[a mean-field microkinetic model on optB88-vdW//rev-vdW-DF2 (worse than guessing on published processes)] thermal ALD of TiSi2 on silicon-terminated TiSi2(111) (C54 structure) with TiF4 as the precursor followed by Si3H8 as the co-reactant, doses: 10 Pa for 2 s then 100 Pa for 10 s, with 5 s purges (remark: this model missed its lab check; some by-products' volatility is assumed; saturation is unsure, as dense layers rebuild the surface; a dose's limit may be the assumed depth at some temperatures): lower limit of the ALD temperature window (scanned from 50 to 400 °C) = 200 °C, ALD window upper limit (scan range 50–400 °C) = 400 °C
[r²SCAN] Ni2Ga [P63/mmc] (remark: the lattice has imaginary phonons at 295 K in one or more functionals): a = 3.998 Å, lattice parameter c = 4.961 Å [experiment: a = 3.99, c = 4.97 Å (B8)]
[PBEsol ΔSCF on r2SCAN+rVV10 geometries] adsorbate-free W(110), B atom (in BH3; bonded to 3 H, and to 3 W of the surface) of reacted B2H6 (split into BH3 (on W), BH2 (on W) and H (on W)), at a coverage of 0.88/nm² (remark: its lab check passed, but had no case like this; other products may be lower): B 1s BE (vs. EF, one-point calibration to experiment) = 189.17 eV
[PBE0-D3(BJ)//ωB97X-D3(BJ)] gas-phase dissociative electron attachment e⁻ + MoO2Cl2(SMe2) → MoOCl2(SMe2) + O⁻ (remark: not checked against measurements; a ground state's spin is unsure): thermodynamic threshold (T = 0 K) = 3.99 eV
[PBEsol (partly with r2SCAN force constants) + T-matrix and Boltzmann transport] ZnInGaO4 [R3m, no. 160], Si_In center, ordered cell, defect charge +1, defect density 1e20 cm⁻³, scattering by free carriers not included (remark: the same calculation in r2SCAN missed its lab check on dopants that give free carriers; the defect's scattering is probably a little low; the real, disordered material conducts heat much less well): κL (⊥ c, 300 K) = 22.3 W/mK, lattice thermal conductivity along the c axis at 300 K = 17.2 W/mK
[r2SCAN+rVV10] β-Si3N4(0001) with 6.0 NH2 and 6.0 NH per nm², band of the C-H stretch of CH3 bonded to N (mixed with the symmetric C-H stretch of CH3 bonded to N; the 3rd highest in wavenumber of 3 such; 2 modes per cell) at the reacting site after the step N-H* + HfCp(NMe2)3 → N-Hf(C5H5)(NMe2)2* + HNMe2, 1.5 nm² cell (remark: not checked against measurements; the product may have lower forms): infrared intensity I⊥ (per cell, field perpendicular to the surface plane) = 15 km/mol
[r2SCAN-D4/SMD//B3LYP-D4] reaction of the HF2⁻ anion with Hf(OH)3–OHf(OH)3 (model compound for HfO2) that cleaves the Hf–O linkage in water, 3 additional explicit waters, etchant concentration 1 mol/L, via initial coordination of the entering group to the metal (remark: this method missed its lab check; includes the metal's uptake of water; the metal may hold too few waters; forms with a further bridge, which can be much lower, were left out): ΔG of INT3 vs. separated reactants (bond intact, new ligand other than H2O on the metal, 25 °C) = -164.4 kJ/mol, relative Gibbs energy of TS4 (Hf-O bond breaking, 25 °C, separated reactants set to zero) = -119.3 kJ/mol, ΔG(separated reactants → product complex) at 25 °C = -126.6 kJ/mol
[RPBE//rev-vdW-DF2] reaction Mo(CH3NCH2)(N(CH3)2)* → Mo(N(CH3)2)* + CH3NCH2* on Si-terminated tetragonal MoSi2(112) (remark: this method puts whole depositions too far uphill): reaction energy relative to isolated adsorbed species, without coadsorbate interactions = 0.33 eV
[r2SCAN ΔSCF] α-quartz SiO2 [P3221, no. 154], Na_i center, charge +1, atom: O with 2 Si at 1.63 to 1.64 Å and 1 Na at 2.17 Å, 2.2 Å from the defect (remark: such values missed their lab check): O 1s BE shift vs. pristine crystal = 1.28 eV, O 1s initial-state CLS vs. defect-free bulk = 1.31 eV, final-state contribution to the O 1s core-level shift relative to the perfect crystal = -0.03 eV
[optB88-vdW//rev-vdW-DF2] O adlayer on the mixed Al/Ir-terminated IrAl(110) surface, slab area 1.02 × 10⁻¹⁴ cm² per cell (remark: not checked against measurements): average formation energy per adsorbate at a coverage of 1.0 nm⁻², relative to gas-phase O2 = -2.91 eV, average formation energy per adsorbate at a coverage of 3.9 nm⁻², relative to gas-phase O2 = -3.17 eV, average formation energy per adsorbate at a coverage of 5.9 nm⁻², relative to gas-phase O2 = -3.13 eV, average formation energy per adsorbate at a coverage of 7.8 nm⁻², relative to gas-phase O2 = -3.12 eV
[rev-vdW-DF2] substitutional defect Ni_W in an unsupported 2H-WS2 sheet one monolayer thick (remark: such values missed their lab check): (−/2−) thermodynamic transition level above the valence band edge = 2.27 eV, (−/2−) thermodynamic transition level below the conduction band edge = -0.40 eV, Fermi-level position of the -1/-2 charge-state transition, with the vacuum level as zero = -3.66 eV
[HSE06 ΔSCF on r2SCAN geometries] diamond cubic Si [Fd-3m, no. 227], C_Si–N_i, charge -1, atom: C with 4 Si at 1.94 to 2.02 Å, part of the defect (remark: such values missed their lab check; one k-point can split like atoms by about 0.3 eV): C 1s core-level shift with respect to C_Si in the 0 charge state = -0.76 eV
[PBEsol ΔSCF on r2SCAN geometries] beta-Ga2O3 [C2/m], Sb on Ga's site, charge +2, on the Ga site with 6 O at 1.94 to 2.07 Å, atom: Ga with 6 O at 1.90 to 2.18 Å, 3.1 Å from the defect (remark: such values missed their lab check, which had only other elements): Ga 2p XPS chemical shift vs. the equivalent site in the defect-free crystal = 0.89 eV, Ga 2p BE shift referenced to the mean over Ga sites in the pristine host = 0.83 eV
[ωB97M-V//ωB97X-D3(BJ)] the gas-phase ligand exchange In(CH3)3 + SiH2Cl2 → InH(CH3)2 + SiHCl2CH3 (remark: not checked against measurements): ΔH‡(298 K) relative to separated reactants on the singlet surface = 77.2 kJ/mol
[HISS] missing O atom near the interface of amorphous HfO2 with amorphous InGa3Zn2O8, 2.5 angstroms inside the InGa3Zn2O8 (amorphous) from interface 1 (remark: one site in one model; the glass itself may hold the carrier; includes a wider rearrangement of the stack; a lower structure may be missing; the same calculation in HSE06 missed its lab check): E(+2/0) − EV, with EV of amorphous InGa3Zn2O8 = 3.41 eV
[r²SCAN] amorphous gallium zinc oxide with an atomic Ga:Zn ratio of 1:1, O atom (bonded to 2 Ga and 1 Zn; 3.95 Å from the defect) at an O vacancy holding one H (charge +1; as H on metal; the missing O was bonded to 3 Ga; nearest metals Ga at 1.7 Å, Ga at 2.0 Å, Ga at 2.7 Å, Zn at 3.2 Å and Zn at 3.2 Å) (remark: not checked against measurements; a learned potential made the glass; without the cell's charged background, about 0.2 eV higher per unit of positive charge; with the core hole its sign may differ): O 1s XPS binding energy shift (initial-state approximation) referenced to the mean of all O sites in the defect-free film = -0.24 eV, O 1s binding energy shift without final-state effects, relative to the same atom in the absence of the defect = 0.01 eV